Calculated properties

When the etch step (*N)2(*NH)SiCl + HCl(g) + H2O(g) → (*N)(*NH)SiCl2 + *NH + H2O(g) (HCl breaking the Si-N back bond (to *N), with H2O as the proton's relay) on β-Si₃N₄(0001) with surface group densities of 6.0 nm⁻² for NH₂ and 6.0 nm⁻² for NH (cell area 1.50 nm²) is calculated with rev-vdW-DF2//r2SCAN+rVV10 (remark: not checked against measurements; a proton is already shared or passed in the adsorbed state), the co-adsorption energy of both molecules before reaction (negative if bound) is -1.69 eV.

We ran PBEsol on r2SCAN geometries on Cd diffusion by exchange with a vacancy in niobium carbide [No. 225] (substitutional on the C site, paired with V_C) (remark: not checked against measurements; the ideal crystal is unstable in this method) and found that its solute-vacancy binding energy (positive if they attract) is 0.00 eV.

We ran DD-PBE0 on H_i defect in amorphous In-Al-Zn oxide, cation ratio In:Al:Zn = 3:1:2 (structure 1, 154 atoms per cell) (remark: a learned potential made the glass; not checked against measurements) and found that its transition level below conduction band (+1/-1, between each charge's most stable site, counting only the hydride at -1) is -0.48 eV and its transition level below conduction band (+1/-1, between each charge's most stable site) is -0.15 eV.

When near-interfacial V_O defect with one Cl atom added, a-HfO₂ on a-InGaZnO₄ (0.0 Å deep in a-HfO₂, measured from interface 1) is calculated with HISS (remark: one site in one model; includes a wider rearrangement of the stack; a lower structure may be missing; not checked against measurements), the binding energy (positive if bound) relative to a free Cl atom (Fermi level at the VBM of amorphous InGaZnO4) is 0.76 eV, the binding energy (positive if bound) relative to a free Cl atom (Fermi level at mid-gap of amorphous InGaZnO4) is 2.54 eV and the binding energy (positive if bound) relative to a free Cl atom (Fermi level at the CBM of amorphous InGaZnO4) is 4.32 eV.

When the reaction O-H* + O-SiCl3* → (O)2SiCl2* + HCl (later ligand exchange; following O-H* + SiCl4 → O-SiCl3* + HCl; the grafted Si is bonded to two O of the surface) on hydroxylated m-HfO₂(-111) (2.3 terminal OH nm⁻², 2.3 bridging OH nm⁻²) (cell area 1.31 nm²) is calculated with r2SCAN+rVV10 (remark: this method missed its lab check on barriers; other bonds change too; the forward barrier counts from a state in which a bond has already changed; the path ends above the lowest product, and the step's own rise may be far lower; the saddle may be that of another motion), the overall barrier (largest rise from any state to a later one, desorption included) is 1.64 eV.

When wz-Al₀.₆₇Sc₀.₃₃N with a cation-site Y concentration of 16.7% ((0001) film, εxx = εyy = -1%, single SQS cell (Al₂₄Sc₁₆Y₈N₄₈)) is calculated with r2SCAN+rVV10, the mean Bader charge of Al is 2.48 e.

We ran DLPNO-CCSD(T)/CBS//B3LYP-D4 plus ωB97M-V/SMD solvation on Si-C bond cleavage of the SiF₃-C₂H₅ cluster by the HF₂⁻ anion in aqueous solution (pristine or plasma-exposed low-k film model) (associative pathway, 3 additional explicit waters, etchant concentration 1 mol/L) (remark: this method missed its lab check) and found that its Gibbs energy of the reactant complex relative to the separated reactants (25 °C) is 29.1 kJ/mol, its Gibbs energy of the first transition state relative to the separated reactants (Si-F forms, 25 °C) is 36.1 kJ/mol, its Gibbs energy of the first intermediate relative to the separated reactants (adduct, 25 °C) is 10.2 kJ/mol, its Gibbs energy of the second transition state relative to the separated reactants (Si-F forms and H transfer, 25 °C) is 47.1 kJ/mol, its Gibbs energy of the second intermediate relative to the separated reactants (adduct, 25 °C) is 46.0 kJ/mol and its Gibbs energy of the third transition state relative to the separated reactants (Si-C breaks and H transfer, 25 °C) is 123.4 kJ/mol.

We ran DD-RSH-CAM on Ce_Ga in corundum-type gallium oxide (remark: not checked against measurements) and found that its emission width at 300 K (hole capture at charge 0) is 0.74 eV.

When an O atom (bonded to 1 In and 3 Zn; 3.93 Å from the defect) at an O vacancy (charge +2; the missing O was bonded to 4 In; nearest metals In at 2.0 Å, In at 2.5 Å, In at 2.9 Å, In at 3.0 Å and Zn at 3.2 Å) in amorphous In-Zn oxide (In:Zn = 5:1) is calculated with r2SCAN (remark: such values missed their lab check; a learned potential made the glass; includes a lasting rearrangement of the glass), the quadrupole coupling C_Q of ¹⁷O is 2.31 MHz and the field-gradient asymmetry η is 0.60.

When an O atom (bonded to 4 In; 2.92 Å from the defect) at an O vacancy with one H 3.3 Å away (charge -1; as H on metal; the missing O was bonded to 2 Ga and 1 Zn; the metals nearest to the vacant site are Ga at 1.6 Å, In at 2.0 Å, Ga at 2.2 Å, Zn at 3.3 Å and In at 3.7 Å) in amorphous 10:1:1 indium-gallium-zinc oxide is calculated with r2SCAN (remark: such values missed their lab check; a learned potential made the glass; it may ionize in a larger cell; metals trap two of the electrons, and in HSE06 such forms are almost never as stable as charge +1; includes a lasting rearrangement of the glass; the sign means little, as η is near 1), the quadrupole coupling C_Q of ¹⁷O is -1.98 MHz and the field-gradient asymmetry η is 0.99.

We ran r2SCAN on N_S–N_S in 2H-molybdenum disulfide [No. 194] (2H polytype, at the measured lattice, charge 0, D3h symmetry, local vibrational mode: the highest of 4, mainly a stretch of N-N) (remark: the structure may be metastable in r2SCAN) and found that its share of the mode's kinetic energy (on the other of the defect's two N) is 0.48, its share of the mode's kinetic energy (on one of the defect's two N) is 0.48 and its angle of the motion from the c axis (for the other of the defect's two N) is 1 degrees.

We ran r2SCAN molecular dynamics on the recoil ejection of Cl from the surface of (100)-oriented molybdenum with 2.5 × 10¹⁴ chlorine atoms/cm² added to its bare surface (T = 0 K, cell area A = 0.79 nm², outward recoil ⊥ surface, outermost Cl bound to 2 substrate Mo atoms) (remark: not checked against measurements) and found that its outward kinetic energy left to the Cl once it has escaped (estimated after a recoil of 6.884 eV) is 2.09 eV.

When a vacancy of Ga next to interstitial H in zinc-blende GaSb [F-43m] (charge -2, C3v symmetry, local vibrational mode: the highest of 2, mainly a stretch of Sb-H) is calculated with PBEsol at r2SCAN's lattice, the harmonic wavenumber (64-site cell, one k-point) is 1713 cm-1.

We ran LAK with a full core hole on r2SCAN geometries on an O atom (neighbours Ga at 1.82 Å (which has 4 O), Ga at 1.88 Å (4 O), In at 2.28 Å (6 O); 2.59 Å from the defect) at an O vacancy (charge 0; the missing O was bonded to 2 In and 1 Ga; nearest metals In at 1.7 Å, In at 2.1 Å, Ga at 2.4 Å, Ga at 3.1 Å and Ga at 3.4 Å) in amorphous phase of InGaZnO₄ (270 K/ps quench) (remark: such values missed their lab check; a learned potential made the glass; the structure isn't a minimum in HSE06) and found that its shift of the onset of the O K-edge absorption (relative to the same atom without the defect) is -0.26 eV and its shift of the centroid of the O K-edge absorption (relative to the same atom without the defect) is -0.23 eV.

When an In atom (neighbours O at 2.06, 2.13, 2.20 and 2.21 Å; H at 1.77 Å; nearest metal Zn at 3.24 Å; 1.77 Å from the defect) at an O vacancy holding two H (charge +2; as one H on metal and a hydroxyl; the missing O was bonded to 4 In; nearest metals In at 2.1 Å, In at 2.3 Å, In at 2.3 Å, In at 2.7 Å and Zn at 3.7 Å) in non-crystalline In-Zn oxide of metal composition In:Zn = 2:1 is calculated with HSE06 on r2SCAN geometries (remark: such values missed their lab check, which had only other elements; a learned potential made the glass), the quadrupole coupling C_Q of ¹¹⁵In is -251 MHz and the field-gradient asymmetry η is 0.17.

When the silicon nitride wet-etch step in which H2O cleaves the Si-N bond of the model cluster Si(NH₂)₃-NH₂ in aqueous solution (1 further explicit water, in pure water, associative path) is calculated with DLPNO-CCSD(T)/CBS//B3LYP-D4 plus ωB97M-V/SMD solvation (remark: this method missed its lab check; the change with temperature is unreliable; ωB97M-V's Si-N barriers are far below those from measured etch rates), the log10 of the Eyring rate per bond in s⁻¹ (80 °C, in pure water) is -2.9 and the log10 of the Eyring rate per bond in s⁻¹ (160 °C, in pure water) is -1.3.

We ran HSE06 on N on O's site near the interface of amorphous HfO2 on amorphous InGaZn4O7 (4.0 Å into the amorphous InGaZn4O7 from interface 2, at a site bonded to 1 Ga + 2 Zn) (remark: one site in one model; a metastable level; the glass itself may hold the carrier; not converged with the cell's size; this method missed its lab check) and found that its transition level above valence band of amorphous InGaZn4O7 (+3/+2) is 0.96 eV, its transition level below conduction band of amorphous InGaZn4O7 (+3/+2) is 1.51 eV, its transition level above valence band of amorphous HfO2 (+3/+2) is 0.99 eV, its transition level below conduction band of amorphous HfO2 (+3/+2) is 4.56 eV, its transition level above valence band of amorphous InGaZn4O7 (+2/+1) is 2.19 eV and its transition level below conduction band of amorphous InGaZn4O7 (+2/+1) is 0.28 eV.

When an In atom (bonded to 6 O; 3.64 Å from the defect) at an O vacancy holding two H (charge +2; as one H on metal and a hydroxyl; the missing O was bonded to 2 In and 2 Zn; nearest metals Zn at 1.9 Å, In at 2.1 Å, Zn at 2.6 Å, In at 3.0 Å and In at 3.6 Å) in non-crystalline In-Zn oxide of metal composition In:Zn = 1:1 is calculated with r2SCAN (remark: such values missed their lab check, which had only other elements; a learned potential made the glass), the quadrupole coupling C_Q of ¹¹⁵In is 67 MHz and the field-gradient asymmetry η is 0.85.

We ran optB86b-vdW on r2SCAN geometries on calcium impurity atoms dissolved in Ru₂Al₃ [No. 139] (rich limits from the elemental reference phases or the onset of spontaneous vacancy formation, neglecting secondary compound phases) (remark: the same calculation in r2SCAN missed its lab check) and found that its equilibrium activation energy of diffusion by Ru vacancies, from its most stable site (Ru-rich) is 6.37 eV and its equilibrium activation energy of diffusion by Ru vacancies, from its most stable site (Al-rich) is 2.94 eV.

We ran ωB97M-V/SMD//B3LYP-D4 on the aqueous cleavage of the Si-N bond of Si(OH)3-NHSiH3 (a cluster model of silicon nitride) by acid hydrolysis with H3O⁺ (6 further explicit waters, etchant at 1 mol/L, associative path) (remark: this method missed its lab check) and found that its electronic energy of the reactant complex relative to the separated reactants is -58.2 kJ/mol, its electronic energy of the first transition state relative to the separated reactants (Si-O forms) is -42.9 kJ/mol, its electronic energy of the intermediate relative to the separated reactants (adduct) is -63.8 kJ/mol, its electronic energy of the second transition state relative to the separated reactants (Si-N breaks and H transfer) is -38.9 kJ/mol and its electronic energy of the product complex relative to the separated reactants is -107.5 kJ/mol.

We ran binary-encounter-Bethe (BEB) theory on Hartree-Fock orbitals with an ωB97M-V threshold on gaseous Mn(CO)2 (name: dicarbonylmanganese) (remark: not checked against measurements) and found that its total electron-impact ionization cross section at 8 eV is 0.324 Å², its total electron-impact ionization cross section at 10 eV is 0.783 Å², its total electron-impact ionization cross section at 12 eV is 1.17 Å² and its total electron-impact ionization cross section at 15 eV is 1.69 Å².

We ran r2SCAN on B_Si–Mg_Si in alpha-quartz silica [No. 154] (charge state -1) (remark: such values missed their lab check) and found that its initial-state O 1s binding-energy shift from the perfect crystal (one atom 1.5 Å from the defect's centre) is -0.13 eV, its initial-state O 1s binding-energy shift from the perfect crystal (one atom 2.4 Å from the defect's centre) is -0.55 eV, its initial-state O 1s binding-energy shift from the perfect crystal (one atom 2.5 Å from the defect's centre) is -0.43 eV, its initial-state O 1s binding-energy shift from the perfect crystal (one atom 2.6 Å from the defect's centre, the lower in value of 2 sorts there) is -2.74 eV, its initial-state O 1s binding-energy shift from the perfect crystal (one atom 2.6 Å from the defect's centre, the higher in value of 2 sorts there) is 0.44 eV and its initial-state O 1s binding-energy shift from the perfect crystal (one atom 2.9 Å from the defect's centre) is -0.31 eV.

When an O atom (bonded to 1 In and 3 Zn at 1.96 to 2.21 Å) in non-crystalline In-Zn oxide of metal composition In:Zn = 1:2 (quenched structure 5, no defects) is calculated with r2SCAN (remark: such values missed their lab check; a learned potential made the glass), the quadrupole coupling C_Q of ¹⁷O is -1.87 MHz and the field-gradient asymmetry η is 0.81.

When CH₃CH(CH₃)NH₂ adsorbed on the Al/Cu-terminated (101) surface of θ-CuAl₂ is calculated with rev-vdW-DF2 (remark: this method missed its lab check on binding energies), the harmonic free energy of adsorption at 10 Pa (200 °C) is 0.12 eV, the harmonic free energy of adsorption at 10 Pa (300 °C) is 0.37 eV and the harmonic free energy of adsorption at 10 Pa (400 °C) is 0.62 eV.

When Al(CH₃)₃Cl* → Al(CH₃)₃* + Cl* on W(110) is calculated with harmonic transition-state theory on RPBE//rev-vdW-DF2 (remark: a bond is so stretched that an adsorbate may be little more than its pieces; only an estimate, as no saddle converged; further bonds break past the saddle), the log10 of the forward rate constant in s⁻¹ (200 °C) is 9.9, the log10 of the forward rate constant in s⁻¹ (300 °C) is 10.4 and the log10 of the forward rate constant in s⁻¹ (400 °C) is 10.7.

We ran transition-state theory with Eckart tunneling on ωB97M-V//ωB97X-D3(BJ) on the gas-phase ligand exchange SiH2(CH3)(N(CH3)2) + AlH3 → SiH3N(CH3)2 + AlH2(CH3) (remark: not checked against measurements) and found that its log10 of the rate constant in cm³ molecule⁻¹ s⁻¹ (100 °C, high-pressure limit) is -22.9, its log10 of the rate constant in cm³ molecule⁻¹ s⁻¹ (200 °C, high-pressure limit) is -21.1, its log10 of the rate constant in cm³ molecule⁻¹ s⁻¹ (300 °C, high-pressure limit) is -19.8 and its log10 of the rate constant in cm³ molecule⁻¹ s⁻¹ (400 °C, high-pressure limit) is -19.0.

When La on Zr's site next to W on Hf's site in HfZrO4 [Pc] (polar orthorhombic phase, Hf and Zr in alternate (001) planes, charge -1, spin 1, about C1 symmetry, nucleus: Zr with 7 O at 2.04 to 2.25 Å, 3.43 Å from the atom with the most spin) is calculated with HSE06 (remark: hardly checked against measurements for such a metal; the isotropic part is numerically unsure by about 3 MHz; the isotropic part lacks core polarization), the isotropic ⁹¹Zr hyperfine coupling a is -5.93 MHz.

We ran rev-vdW-DF2 on AlH3(N(CH3)3) adsorbed on Al-terminated Al3Ti(110) precovered with 17.9 Ti per nm² (supercell area of 1.4 nm²) (remark: the program warned about an electronic state; an adsorbed state may be short-lived; it may split as it lands) and found that its shortest bond from adsorbate Al to surface Ti is 2.75 Å, its shortest bond from adsorbate H to surface Ti is 1.91 Å, its Al-N bond length within the adsorbate is 2.18 Å, its longest C-N bond length within the adsorbate is 1.49 Å and its longest Al-H bond length within the adsorbate is 2.01 Å.

When SiGe (F-43m) with Zn replacing 3.12% of the Ge atoms (7.3×10²⁰ cm⁻³) (chemically ordered alloy, periodic neutral impurities, r2SCAN lattice of the undoped host, spin-orbit coupling neglected) is calculated with r2SCAN (remark: the same calculation in HSE06 missed its lab check), the calculated change in the band gap (undoped host with as many holes in jellium) is 0.032 eV, the optical effective mass (undoped host with as many holes in jellium) is 0.349 m_e and the unscreened plasma energy (undoped host with as many holes in jellium) is 2.41 eV.

When an O atom (bonded to 1 In, 1 Ga and 1 Zn; 2.66 Å from the defect) at interstitial H (charge +1; as a hydroxyl; nearest metals Ga at 2.4 Å, Zn at 2.6 Å, Ga at 2.7 Å, Ga at 3.3 Å and In at 3.4 Å) in amorphous 1:2:1 indium-gallium-zinc oxide is calculated with LAK on r2SCAN geometries (remark: such values missed their lab check; a learned potential made the glass), the quadrupole coupling C_Q of ¹⁷O is 5.54 MHz.

We ran r2SCAN on r2SCAN+rVV10 geometries on an O atom (in HO2; bonded to H and O, and to In of the surface) of reacted H2O2 (split into HO2 (on In) and H (on O)) on uncovered (111) face of In₂O₃ in its bixbyite form (0.56 nm⁻² coverage) (remark: other products may be lower; less sure, as electrons probably drifted into a level that the hole pulls down) and found that its Bader charge of O (with the core hole, counting its charge) is -0.50 e and its adsorbate's gain of Bader electrons with the core hole (which overstates the charge transfer) is 0.38.

When Au_Zr in monoclinic zirconia (net spin moment: 1 μB for charge -4, 0 μB for charge -5) is calculated with HISS + one-dimensional multiphonon theory with HSE06 coupling (remark: it has rearranged away from the named sites; one charge is never the lowest (negative U); an unsure charge correction; other routes probably dominate; the repulsion is overstated; such values missed their lab check badly, and real capture can be far faster), the direct multiphonon capture cross-section at 300 K (electron capture at charge -4) is 1.7e-22 cm².